Calculated properties

When the point defect Te_O in monoclinic HfO2 in P2_1/c (on the O site with 3 Hf neighbours at a mean 2.08 Å, net spin 0 μB at charge +2 and 1 μB at charge +1) is calculated with r²SCAN + one-dimensional multiphonon theory with HSE06 coupling (remark: it has rearranged away from the named sites; one charge is never the lowest (negative U); from an extrapolated curve; other routes probably dominate; depends on where the coupling is taken; such values missed their lab check badly, and real capture can be far faster), the direct multiphonon capture cross-section at 300 K (electron capture at charge +2) is 7.9e-19 cm².